Nb3HfN6 (space group P21/m)
functional: DFT-r2SCAN
ρ_calc: 8.23 g cm⁻³
decomposition energy ΔEd (compound minus competing phases): 43 meV/atom
cohesive energy: 6.69 eV per atom
DOS at the Fermi level: 0.23 per eV per atom

Bi3La8Sb3 (space group C2)
functional: DFT-r2SCAN
ρ_calc: 7.36 g cm⁻³
decomposition energy ΔEd (compound minus competing phases): 21 meV/atom
cohesive energy: 4.51 eV per atom
DOS at the Fermi level: 0.96 per eV per atom

Zr6P2N (space group C2/m)
functional: DFT-r2SCAN
ρ_calc: 6.43 g cm⁻³
decomposition energy ΔEd (compound minus competing phases): 27 meV/atom
cohesive energy: 6.33 eV per atom
DOS at the Fermi level: 0.54 per eV per atom

Co8Pr3LaP8 (space group P4/mmm)
functional: DFT-r2SCAN
ρ_calc: 6.84 g cm⁻³
decomposition energy ΔEd (compound minus competing phases): 0 meV/atom
DOS at the Fermi level: 0.51 per eV per atom

GdGaGe (space group P3m1)
functional: DFT-r2SCAN
ρ_calc: 7.75 g cm⁻³
decomposition energy ΔEd (compound minus competing phases): -8 meV/atom
cohesive energy: 4.31 eV per atom
DOS at the Fermi level: 0.16 per eV per atom

Nb3FeBi6O18 (space group P1)
functional: DFT-r2SCAN
ρ_calc: 8.13 g cm⁻³
decomposition energy ΔEd (compound minus competing phases): 1 meV/atom
cohesive energy: 5.15 eV per atom

InPtEr (space group P-62m)
functional: DFT-r2SCAN
ρ_calc: 12.49 g cm⁻³
decomposition energy ΔEd (compound minus competing phases): -64 meV/atom
DOS at the Fermi level: 0.76 per eV per atom

RuZr3O (space group Cmcm)
functional: DFT-r2SCAN
ρ_calc: 7.73 g cm⁻³
decomposition energy ΔEd (compound minus competing phases): 50 meV/atom
cohesive energy: 6.67 eV per atom
DOS at the Fermi level: 0.49 per eV per atom

Pr15BiI16O80 (space group C2)
functional: DFT-r2SCAN
ρ_calc: 5.60 g cm⁻³
decomposition energy ΔEd (compound minus competing phases): 62 meV/atom

RhNi2Zr (space group P4/mmm)
functional: DFT-r2SCAN
ρ_calc: 9.45 g cm⁻³
decomposition energy ΔEd (compound minus competing phases): -7 meV/atom
cohesive energy: 5.66 eV per atom
DOS at the Fermi level: 0.64 per eV per atom

Mg31Ru32GeP32 (space group Cm)
functional: DFT-r2SCAN
ρ_calc: 5.99 g cm⁻³
decomposition energy ΔEd (compound minus competing phases): 15 meV/atom
cohesive energy: 4.50 eV per atom
DOS at the Fermi level: 0.39 per eV per atom

cubic WNaO3
functional: DFT-r2SCAN
ρ_calc: 7.27 g cm⁻³
decomposition energy ΔEd (compound minus competing phases): 4 meV/atom
cohesive energy: 5.80 eV per atom
DOS at the Fermi level: 0.19 per eV per atom

In2SrP2 (space group P63/mmc)
functional: r2SCAN+rVV10
ρ_calc: 4.83 g cm⁻³
decomposition energy ΔEd (compound minus competing phases): -72 meV/atom
cohesive energy: 3.65 eV per atom

Y11Ni4In9 (space group Cmmm)
functional: DFT-r2SCAN
ρ_calc: 6.57 g cm⁻³
decomposition energy ΔEd (compound minus competing phases): -6 meV/atom
cohesive energy: 4.18 eV per atom
DOS at the Fermi level: 0.52 per eV per atom

Hf2MgN3 (space group C2/m)
functional: DFT-r2SCAN
ρ_calc: 10.42 g cm⁻³
cohesive energy: 6.55 eV per atom
DOS at the Fermi level: 0.206 per eV per atom

Cd2AgTlSe4 (space group I-42m)
functional: DFT-r2SCAN
ρ_calc: 6.10 g cm⁻³
decomposition energy ΔEd (compound minus competing phases): 7 meV/atom
cohesive energy: 2.65 eV per atom

HfF4 (space group I4/mmm), no spin
functional: DFT-r2SCAN
ρ_calc: 6.39 g cm⁻³
cohesive energy: 5.92 eV per atom
measured: HfF4 (C2/c): cohesive energy 5.97 eV per atom (heats of formation); HfF4 (monoclinic, C2/c): density 7.13 g/cm³

SnZnSrSe4 (space group Fdd2)
functional: r2SCAN+rVV10
ρ_calc: 5.00 g cm⁻³
decomposition energy ΔEd (compound minus competing phases): 13 meV/atom
cohesive energy: 3.65 eV per atom
measured: SnZnSrSe4 (orthorhombic): density 5.009 g/cm³ (X-ray density)

BaNi2Zn9 (space group I41/amd)
functional: r2SCAN+rVV10
ρ_calc: 7.51 g cm⁻³
decomposition energy ΔEd (compound minus competing phases): 27 meV/atom
cohesive energy: 2.49 eV per atom
DOS at the Fermi level: 0.56 per eV per atom

Sr2CaO3 (space group P-3m1), no spin
functional: DFT-r2SCAN
ρ_calc: 4.55 g cm⁻³
cohesive energy: 5.40 eV per atom

Ta2Te3 (space group C2/m)
functional: r2SCAN+D4
ρ_calc: 9.22 g cm⁻³
decomposition energy ΔEd (compound minus competing phases): -22 meV/atom
DOS at the Fermi level: 0.32 per eV per atom

EuGe2-type CaSi2
functional: r2SCAN+rVV10
ρ_calc: 2.51 g cm⁻³
decomposition energy ΔEd (compound minus competing phases): 17 meV/atom
cohesive energy: 4.38 eV per atom
DOS at the Fermi level: 0.16 per eV per atom
measured: CaSi2 (R-3m): density 2.41 g/cm³ (X-ray)

CaRbBr3 (space group Pnma)
functional: r2SCAN+rVV10
ρ_calc: 3.71 g cm⁻³
decomposition energy ΔEd (compound minus competing phases): -30 meV/atom
cohesive energy: 3.72 eV per atom

ZrPbO3 (space group R-3)
functional: r2SCAN+rVV10
ρ_calc: 7.00 g cm⁻³
decomposition energy ΔEd (compound minus competing phases): 89 meV/atom
cohesive energy: 6.23 eV per atom
measured: ZrPbO3 (Pbam): density 8.3 g/cm³

GaSm2Te (space group R-3m)
functional: DFT-r2SCAN
ρ_calc: 7.09 g cm⁻³
decomposition energy ΔEd (compound minus competing phases): 76 meV/atom
DOS at the Fermi level: 0.46 per eV per atom

GeRu3O8 (space group Immm)
functional: DFT-PBEsol
ρ_calc: 6.88 g cm⁻³
decomposition energy ΔEd (compound minus competing phases): 43 meV/atom
DOS at the Fermi level: 0.53 per eV per atom

AlMo3V4 (space group P4/mmm)
functional: DFT-PBEsol
ρ_calc: 7.67 g cm⁻³
decomposition energy ΔEd (compound minus competing phases): 34 meV/atom
DOS at the Fermi level: 0.65 per eV per atom

IrScGe (space group Pnma)
functional: DFT-r2SCAN
ρ_calc: 10.30 g cm⁻³
decomposition energy ΔEd (compound minus competing phases): -68 meV/atom
cohesive energy: 6.05 eV per atom
DOS at the Fermi level: 0.24 per eV per atom

V24MgSr11O72 (space group Pm)
functional: DFT-r2SCAN
ρ_calc: 4.18 g cm⁻³
decomposition energy ΔEd (compound minus competing phases): 12 meV/atom
cohesive energy: 5.93 eV per atom

Ir2ThSi2 (space group I4/mmm)
functional: DFT-r2SCAN
ρ_calc: 13.03 g cm⁻³
decomposition energy ΔEd (compound minus competing phases): 37 meV/atom
cohesive energy: 7.03 eV per atom
DOS at the Fermi level: 0.35 per eV per atom

SnRh (space group P213)
functional: DFT-r2SCAN
ρ_calc: 10.73 g cm⁻³
decomposition energy ΔEd (compound minus competing phases): 26 meV/atom
cohesive energy: 4.77 eV per atom
DOS at the Fermi level: 0.22 per eV per atom

CoBaO2 (space group P3121)
functional: r2SCAN+U
ρ_calc: 5.63 g cm⁻³
decomposition energy ΔEd (compound minus competing phases): -2 meV/atom